| Formula | Space group | System | Method | Remark | Result |
|---|---|---|---|---|---|
| amorphous SiO2 surface model (OH coverage = 4.1 nm⁻²) | - | band of the antisymmetric C-H stretch of CH2 bonded to C and N (the higher in wavenumber of 2 such; one mode per cell) at the reacting site before the step O-H* + (O)2Hf(NEtMe)2* → (O)3Hf(NEtMe)* + HNEtMe (earlier: Hf(NEtMe)4 binds at O-H and loses NEtMe as HNEtMe, then the grafted group loses NEtMe as HNEtMe to another O-H), lateral cell size 1.5 nm² | r2SCAN+rVV10 | not checked against measurements; one small patch, and a learned potential made the glass | infrared intensity (per cell, field normal to the surface) 0.7 km/mol |
| (0001) face of beta-Si3N4 carrying 6.0 NH2 sites and 6.0 NH sites per nm² | - | band of the Si-N stretch of NH2 bonded to Si (mixed with the motion of the slab's own bonds; the higher in wavenumber of 2 such; 2 modes per cell) at the reacting site after the step Ru(chd)(CO)3 → Ru(chd)(CO)2* + CO (chd = 1,3-cyclohexadiene), lateral cell size 1.5 nm² | rev-vdW-DF2 | such values missed their lab check in r2SCAN+rVV10; the product may have lower forms | harmonic wavenumber (intensity-weighted mean) 841 cm-1 |
| Ti2AlN | P6_3/mmc | Na diffusion via vacancies, substituting for Al, as a complex with a vacant Al site | r²SCAN | - | magnetic moment of Na (in the lowest state) 0.01 μB; relaxation volume (in the lowest state) 7.9 Å³; shortest Na-Ti distance (in the lowest state) 2.83 Å; shortest Na-Al distance (in the lowest state) 2.95 Å |
| In3AlAs4 | P-43m | Fe in an interstitial position, ordered alloy, chemical potentials referenced to the elemental phases | r2SCAN+rVV10 with HSE06 band edges | a lower state may be missing; not checked against measurements | formation energy with Fermi level in mid gap 1.83 eV; most stable charge with Fermi level in mid gap 2 e |
| sapphire (Al2O3) | - | Co atom occupying an Al lattice site, N↑ − N↓ equivalent to 1 μB at q = +1 and 0 μB at q = 0 | HSE | - | mass-weighted displacement ΔQ between the charge states (+1/0) 0.79 amu^½ Å; largest displacement of an atom between the charge states (+1/0) 0.06 Å |
| HfZrO4 | Pc | Al on Hf's site next to La on Hf's site, polar orthorhombic phase, Hf and Zr in alternate (001) planes, charge -1, spin 1/2, about C1 symmetry, nucleus: O with 1 Al at 1.88 Å, 1 Zr at 2.28 Å and 1 La at 2.60 Å, with the most spin | HSE | this charge is never the stable one | net p spin on the atom (in its PAW sphere) 0.518 electrons |
| AlN | - | Mg atom occupying an Al lattice site adjacent to a Ca atom occupying an Al lattice site, charge +1, spin 3/2, about Cs symmetry, nucleus: Al with 4 N at 1.86 to 1.90 Å, 5.24 Å from the atom with the most spin, mean of 2 alike | HSE | a state with opposed spins is lower; the ground state is unsure | quadrupole coupling eQVzz/h of ²⁷Al 6.31 MHz; field-gradient asymmetry η 0.66; net spin on the atom (in its Voronoi cell) -0.004 electrons; net s spin on the atom (in its PAW sphere) -0.003 electrons; net p spin on the atom (in its PAW sphere) -0.006 electrons; net d spin on the atom (in its PAW sphere) 0.004 electrons |
| HfS2 (P-3m1) with N on 5.56% of the S sites (1.7×10²¹ cm⁻³) | - | bulk layered crystal, periodic array of neutral dopants, at the undoped r2SCAN+rVV10 lattice, site symmetry 3m | r2SCAN+rVV10 | not checked against measurements | mean nearest-neighbor distance of N 2.039 Å; displacement of N from the lattice site 0.67 Å; mean nearest-neighbor distance of the replaced atom in the undoped host 2.539 Å |
| amorphous GaZnO_x (Ga/Zn = 1/1) | - | O atom (bonded to 2 Ga and 1 Zn; 3.16 Å from the defect) at an O vacancy holding two H (charge +2; as one H on metal and a hydroxyl; the missing O was bonded to 2 Ga and 1 Zn; nearest metals Ga at 1.9 Å, Ga at 1.9 Å, Ga at 3.5 Å, Zn at 3.8 Å and Ga at 3.8 Å) | r²SCAN | not checked against measurements; a learned potential made the glass; includes a lasting rearrangement of the glass; without the cell's charged background, about 0.2 eV higher per unit of positive charge; with the core hole its sign may differ | initial-state O 1s binding-energy shift (relative to its element's mean in the defect-free film) 0.22 eV; initial-state O 1s binding-energy shift (relative to the same atom without the defect) 0.14 eV |
| antimony in place of an tungsten atom in amorphous W64B20N16 | - | mean across local environments, one per site | PBEsol on r2SCAN geometries | not checked against measurements; a learned potential made the glass; other atoms move most in some hops; some hops don't start from their lowest state; some hops differ from the host atom's; only 2 sites gave a value; sites were chosen for an easy hop of the host's atom | activation energy of the vacancy hop relative to W's own (barrier difference less binding) -1.60 eV |
| tetragonal BaTiO3 | P4mm | Pt in an interstitial position | r²SCAN | the perfect host is probably unstable at 0 K | distance from the Pt atom to its nearest neighbour, O (charge +4) 1.94 Å; distance from the Pt atom to its nearest neighbour, O (charge +3) 1.93 Å; distance from the Pt atom to its nearest neighbour, O (charge +2) 2.02 Å |
| N-terminated rock-salt TaN(111) / CsCl-type NiAl(110) junction | - | stack given from the bottom upwards, 11:8 matched surface cells, coherency strain up to 1.8%, azimuthal misorientation 8° between successive crystals' close-packed rows | r²SCAN | an idealized interface; a layer is distorted or partly rebuilt | interlayer spacing (between the lower TaN and the upper NiAl) 2.81 Å; shortest N-Al distance (between the lower TaN and the upper NiAl) 2.83 Å; shortest N-Ni distance (between the lower TaN and the upper NiAl) 3.05 Å |
| Rh(cyclo[C(CH2)CHCHCHCH])(chd)* dissociation on Rh(100) (forming Rh(chd)* + cyclo[C(CH2)CHCHCHCH]*) | - | chd: 1,3-cyclohexadiene | optB88-vdW//rev-vdW-DF2 | the same calculation in rev-vdW-DF2 missed its lab check; an adsorbate's ring lies on the surface, and has nearly left its metal | activation barrier from the adsorbed reactant 0.21 eV |
| a-In–Ga–Zn–O with cation ratio In:Ga:Zn = 2:1:2 | - | O atom (bonded to 1 In, 1 Ga and 1 Zn; 3.60 Å from the defect) at an O vacancy (charge +2; the missing O was bonded to 2 In and 1 Ga; nearest metals Ga at 2.0 Å, In at 2.4 Å, In at 2.4 Å, Zn at 3.1 Å and Ga at 3.3 Å) | LAK on r2SCAN geometries | such values missed their lab check; a learned potential made the glass | quadrupole coupling C_Q of ¹⁷O 5.32 MHz |
| GaN | P6_3mc | oxygen interstitial at an a-type edge dislocation threading along [0001], Burgers vector 1/3⟨11-20⟩, line along [0001], glide plane (1-100), core structure: 8 ring, one defect per 10.4 Å of line | r²SCAN | - | distance from O to its nearest atom (in the bulk, charge 0) 1.46 Å; Löwdin charge of O (in the bulk, charge 0) -0.46 e; relaxation volume (in the bulk, charge 0) 10.5 Å³ |
| glassy La2Si2O7 | - | reaction Si-O + HBr → Si-Br + H-O of one molecule with one Si-O bond, at one 1.61 Å bond between the attacked Si (bonded to 4 O) and the leaving O (bonded to 1 Si and 2 La, at 97° and 113° to the bond), selected for its low transition state | rev-vdW-DF2 on r2SCAN+rVV10 geometries | the same calculation in r2SCAN+rVV10 missed its lab check on reaction energies; a learned potential made the glass; other bonds change too; the search is unsure in glasses with a metal; the molecule splits at another bond first; the attacked bond doesn't fully break | reaction energy (from the free gas and the empty glass, negative if favourable) 0.40 eV |
| CdTe | - | Ti atom occupying a Cd lattice site, minimum-energy configuration at every charge state | HSE | not checked against measurements | relaxation volume (charge +1, Fermi level at the valence band top) -0.3 Å³; relaxation volume (charge +1, Fermi level at the conduction band bottom) 13.5 Å³; slope of the formation energy with tensile biaxial strain in the (001) plane (charge +1, Fermi level at the valence band top, minimum over orientations) -3 meV/%; slope of the formation energy with tensile biaxial strain in the (001) plane (charge +1, Fermi level at the valence band top, maximum over orientations) 9 meV/%; slope of the formation energy with tensile strain under uniaxial stress along [110] (charge +1, Fermi level at the valence band top, minimum over orientations) -2 meV/%; slope of the formation energy with tensile strain under uniaxial stress along [110] (charge +1, Fermi level at the valence band top, maximum over orientations) 4 meV/% |
| Nb | Im-3m | substitutional Pt on the Nb site at the 1/2⟨111⟩ edge dislocation, b = 1/2⟨111⟩, line direction ⟨112⟩, slip plane (110), defect spacing of 8.0 Å along the line | RPBE on PBEsol geometries | the same calculation in r2SCAN missed its lab check in other metals | binding energy to the dislocation (positive if they attract) 0.08 eV |
| fcc Cu Σ5(310)[001] STGB (P on a host site at the boundary) | - | uniaxial tensile strain along the GB normal at 0 K with fixed transverse dimensions, one phosphorus atom per 0.20 nm² of GB, bicrystal of 40 sites, 3.6 Å wide at its narrowest, 12 Å between GBs | GGA-PBEsol | not checked against measurements; usually a few % past an instability | ideal tensile strength (the highest normal stress) 13.7 GPa |
| Be at the Σ5 (210)[001] symmetric tilt grain boundary in bcc Mo | - | one solute atom per 0.89 nm² | RPBE | the same calculation in r2SCAN missed its lab check | segregation energy from a substitutional site in bulk Mo (negative if bound) (most stable site) -1.45 eV |
| a-In–Ga–Zn–O with cation ratio In:Ga:Zn = 2:3:1 | - | O atom (neighbours Zn at 1.85 Å (which has 3 O), In at 2.06 Å (4 O), In at 2.10 Å (6 O); 3.24 Å from the defect) at an O vacancy with one H 6.0 Å away (charge 0; as H on metal; the missing O was bonded to 1 In and 2 Ga; the metals nearest to the vacant site are In at 2.0 Å, Zn at 2.2 Å, Ga at 2.5 Å, Ga at 3.0 Å and In at 3.1 Å) | HSE06 on r2SCAN geometries | a learned potential made the glass; this form is never the stable one in HSE06 | net s spin on the atom (in its PAW sphere) 0.008 electrons; net p spin on the atom (in its PAW sphere) 0.051 electrons |
| gas-phase conversion of HfI4 to Hf(SiCl3)I3 via silylation by SiHCl3 with release of HI | - | - | r2SCAN-D4//ωB97X-D3(BJ) | not checked against measurements | activation enthalpy at 298 K (from separated reactants, singlet path) 179.1 kJ/mol |
| the gas-phase protolysis InFI2 + HI → InI3 + HF | - | - | collision theory for hard spheres 5 Å across | not checked against measurements; no saddle was found, and the real rate may be far lower | log10 of an upper bound on the rate constant in cm³ molecule⁻¹ s⁻¹ (100 °C, high-pressure limit) -9.6; log10 of an upper bound on the rate constant in cm³ molecule⁻¹ s⁻¹ (200 °C, high-pressure limit) -9.6; log10 of an upper bound on the rate constant in cm³ molecule⁻¹ s⁻¹ (300 °C, high-pressure limit) -9.6; log10 of an upper bound on the rate constant in cm³ molecule⁻¹ s⁻¹ (400 °C, high-pressure limit) -9.5 |
| F-43m 3C-SiC with O impurities filling 3.12% of the Si sites (N_O = 1.5×10²¹ cm⁻³) | - | periodic neutral dopants on C2v sites, pristine r2SCAN cell, no SOC | r²SCAN | not checked against measurements | calculated mean energy of the second-lowest majority-spin impurity band in the gap (above the valence band edge) 0.49 eV; calculated bottom of the second-lowest majority-spin impurity band in the gap (above the valence band edge) 0.38 eV; calculated top of the second-lowest majority-spin impurity band in the gap (above the valence band edge) 0.67 eV; filling of the second-lowest majority-spin impurity band in the gap 100 %; share on O of the second-lowest majority-spin impurity band in the gap 23 %; share on O's neighbors of the second-lowest majority-spin impurity band in the gap 43 % |